Calculated properties

According to DFT-PBEsol, a (11-20)-oriented TlBiTe$_{2}$ surface (R-3m) (11.2 Å film) has a mean nearest-neighbour (NN) spacing of 3.098 Å, a slab thickness between the outermost nuclei of 8.984 Å and a minimum distance between any two atoms of 2.972 Å.

According to DFT-PBE, a (11-20)-oriented TaW$_{2}$MoN$_{4}$ surface (P3m1) (4.3 Å film) has a mean nearest-neighbour (NN) spacing of 2.079 Å, a slab thickness between the outermost nuclei of 2.783 Å and a minimum distance between any two atoms of 2.021 Å.

According to DFT-PBE, the (11-20) surface of KNdO2 (R-3m) (3.6 Å film) has a mean nearest-neighbour (NN) spacing of 2.266 Å, a slab thickness between the outermost nuclei of 2.001 Å and a minimum distance between any two atoms of 2.150 Å.

According to DFT-r2SCAN, the (010) surface of TaAsO (P21/c) (11.3 Å film) has a mean nearest-neighbour (NN) spacing of 2.165 Å, a slab thickness between the outermost nuclei of 10.06 Å and a minimum distance between any two atoms of 1.858 Å.

At the DFT-PBE level, a (10-10)-oriented CaMgS$_{2}$ surface (R-3m) (4.5 Å film) shows a mean nearest-neighbour (NN) spacing of 2.571 Å, a slab thickness between the outermost nuclei of 3.019 Å and a minimum distance between any two atoms of 2.478 Å.

At the DFT-PBE level, a sheet of SnGeTe2Se2 shows a mean nearest-neighbour (NN) spacing of 2.727 Å, a thickness excluding van der Waals radii of 3.671 Å, an a-axis length of 3.830 Å, a unit-cell edge length b of 6.789 Å, an average nearest-neighbor distance around Se (CN = 3) of 2.687 Å and an average nearest-neighbor distance around Te (CN = 3) of 2.896 Å.

At the DFT-PBEsol level, a (010)-oriented CrTaO$_{4}$ surface (Cmmm) (6.6 Å film) shows a mean nearest-neighbour (NN) spacing of 1.917 Å, a slab thickness between the outermost nuclei of 5.931 Å and a minimum distance between any two atoms of 1.866 Å.

At the DFT-PBE level, the (11-20) surface of Cd4HgS5 (R3m) (6.3 Å film) shows a mean nearest-neighbour (NN) spacing of 2.512 Å, a slab thickness between the outermost nuclei of 4.555 Å and a minimum distance between any two atoms of 2.481 Å.

According to DFT-r2SCAN, the (110) surface of BN (F-43m) (6.4 Å film) has a mean nearest-neighbour (NN) spacing of 1.508 Å, a slab thickness between the outermost nuclei of 5.115 Å and a minimum distance between any two atoms of 1.454 Å.

According to DFT-PBE, a (001)-oriented wolframite-type InNbO$_{4}$ surface (5.2 Å film) has a mean nearest-neighbour (NN) spacing of 1.915 Å, a slab thickness between the outermost nuclei of 4.310 Å and a minimum distance between any two atoms of 1.813 Å.

At the DFT-PBE level, a (001)-oriented GeSiO$_{4}$ surface (P2$_{1}$) (7.1 Å film) shows a mean nearest-neighbour (NN) spacing of 1.649 Å, a slab thickness between the outermost nuclei of 6.798 Å and a minimum distance between any two atoms of 1.637 Å.

At the PBE+D3(BJ) level, a sheet of Al2SeS (R3m) (2 layers) shows a mean nearest-neighbour (NN) spacing of 2.383 Å, a thickness excluding van der Waals radii of 12.82 Å and a mean interlayer d-spacing of 8.000 Å.

According to DFT-PBEsol, a (010)-oriented Pt$_{2}$AuAg surface (C2/m) (7.0 Å film) has a mean nearest-neighbour (NN) spacing of 2.691 Å, a slab thickness between the outermost nuclei of 5.663 Å and a minimum distance between any two atoms of 2.594 Å.

At the DFT-PBEsol level, a (11-20)-oriented HfSiC$_{2}$ surface (P3m1) (5.0 Å film) shows a mean nearest-neighbour (NN) spacing of 1.938 Å, a slab thickness between the outermost nuclei of 3.688 Å and a minimum distance between any two atoms of 1.790 Å.

At the DFT-PBEsol level, a (110)-oriented Zr$_{2}$PtZn surface (P4mm) (4.7 Å film) shows a mean nearest-neighbour (NN) spacing of 2.694 Å, a slab thickness between the outermost nuclei of 2.770 Å and a minimum distance between any two atoms of 2.602 Å.

According to DFT-PBE, a (110)-oriented MgLaHg$_{2}$ surface (Fm-3m) (10.5 Å film) has a mean nearest-neighbour (NN) spacing of 3.177 Å, a slab thickness between the outermost nuclei of 8.287 Å and a minimum distance between any two atoms of 3.154 Å.

According to PBE+D3(BJ), a two-dimensional crystal of MoReSe$_{4}$ (C2/m) (1 layer) has a mean nearest-neighbour (NN) spacing of 2.518 Å, a thickness excluding van der Waals radii of 3.621 Å, an a-axis length of 3.204 Å and a unit-cell edge length b of 5.713 Å.

According to DFT-PBEsol, a (100)-oriented ZrTiO$_{4}$ surface (Pmn2$_{1}$) (3.9 Å film) has a mean nearest-neighbour (NN) spacing of 1.836 Å, a slab thickness between the outermost nuclei of 2.453 Å and a minimum distance between any two atoms of 1.807 Å.

At the DFT-PBEsol level, a (100)-oriented BaZnOS surface (Cmcm) (3.9 Å film) shows a mean nearest-neighbour (NN) spacing of 2.145 Å, a slab thickness between the outermost nuclei of 3.126 Å and a minimum distance between any two atoms of 1.869 Å.

At the DFT-PBEsol level, a (11-20)-oriented MgZnNF surface (P-6m2) (3.5 Å film) shows a mean nearest-neighbour (NN) spacing of 1.907 Å, a slab thickness between the outermost nuclei of 2.151 Å and a minimum distance between any two atoms of 1.856 Å.

According to DFT-PBE, a (11-20)-oriented Ag$_{2}$GaSn surface (P-6m2) (9.7 Å film) has a mean nearest-neighbour (NN) spacing of 2.732 Å, a slab thickness between the outermost nuclei of 9.018 Å and a minimum distance between any two atoms of 2.638 Å.

At the PBE+D3(BJ) level, a two-dimensional crystal of BiSbSTe$_{2}$ (C2/m) (1 layer) shows a mean nearest-neighbour (NN) spacing of 2.949 Å, a thickness excluding van der Waals radii of 7.011 Å, an a-axis length of 4.166 Å and a unit-cell edge length b of 7.235 Å.

At the DFT-PBE level, a (0001)-oriented Mn$_{3}$Sn surface (P6$_{3}$/mmc) (4.3 Å film) shows a mean nearest-neighbour (NN) spacing of 2.642 Å, a slab thickness between the outermost nuclei of 2.973 Å and a minimum distance between any two atoms of 2.601 Å.

According to DFT-PBEsol, the (001) surface of GeSiN2O (P21) (14.4 Å film) has a mean nearest-neighbour (NN) spacing of 1.699 Å, a slab thickness between the outermost nuclei of 12.76 Å and a minimum distance between any two atoms of 1.634 Å.